Computed values

Within r2SCAN meta-GGA, the (1 0 1) facet of orthorhombic MgLiAsO₄ (Pnma) (top layer half a plane of Li, then 2 O) is found to have a surface energy of 0.82 J/m^2.

Cu vacancy diffusion in orthorhombic ScCuBaS₃ (Cmcm) (ion charge: 1, path: the easiest) was studied in HSE06 on a learned potential's paths, where its Em equals 1.99 eV.

Within HSE06 hybrid DFT, the (1 1 4) facet of tetragonal In₃AgP₂Te₂ (P4̄m2) (top layer In, then PTe, from the bulk band edges) is found to have an electron affinity of 4.50 eV.

Within r2SCAN+rVV10 with HSE06 band edges, Dy on Cd's site in Cu2CdGeTe3S (Cm) (in the growth that favours it most) is found to have an E_f(q = +1, EF = E_VBM) of 1.62 eV, an E_f(q = 0, EF = E_VBM) of 2.35 eV and an E_f(q = -1, EF = E_VBM) of 3.47 eV.

The O–F complex (Oᵢ–F(O)) in beta-Ga₂O₃ (C2/m) was studied in HSE06 hybrid DFT (remark: F_O–O_i(-1) has rearranged away from the named sites), where its binding energy Eb (positive = bound) for (F(O)-Oᵢ)′ formed from F(O)• + Oᵢ′′ equals 2.85 eV.

Interstitial O in Cs3IO5 (Cmcm) was studied in r2SCAN with HSE06 band edges, where its (−1/−2) double acceptor level above the valence band equals 2.63 eV and its (−1/−2) double acceptor level below the conduction band equals 1.34 eV.

Within HSE06 hybrid DFT, a Mg substitutional on Na (Mg(Na)) in orthorhombic Ga₄LaNaS₈ (Fddd) is found to have a (+1/0) donor level above the valence band of 3.13 eV and a (+1/0) donor level below the conduction band of 0.10 eV.

Within r2SCAN+rVV10, the (1 1 0) facet of antiperovskite AuK₃O (top layer half a plane of K, then KAuO) (remark: The ionisation energy lies outside the usual range, so it may be wrong) is found to have a mean of the two principal surface stresses (tension positive) of 0.3 N/m.

A N-on-Si antisite (N(Si)) in alpha-Si₃N₄ (Wyckoff 6c, x = 0.08, y = 0.51, z = 0, in the chemical potential limit that most favors the defect) was studied in r2SCAN with HSE06 band edges (remark: further charges may be stable), where its formation energy ΔEf with the Fermi level at the center of the bandgap equals 9.44 eV.

The H–Zr complex (Hᵢ–Zr(In)) in bixbyite In₂O₃ (Ia3̄) was studied in HSE06 hybrid DFT (remark: shallow levels aren't counted), where its charge state stable across the entire band gap equals 2 e.

Within DD-RSH-CAM, a Cl substitutional on O (Cl(O)) in orthorhombic Bi₃B₅O₁₂ (Pnma) (4c (0.34, 0.25, 0.15)) is found to have a (+1/−1) transition level above the valence band of 4.65 eV and a (+1/−1) transition level below the conduction band of 1.26 eV.

The (010) surface of BeGeAsP (Cc) (ending in GeAs over BeP, from the bulk band edges) was studied in HSE06 hybrid DFT, where its electron affinity equals 4.11 eV.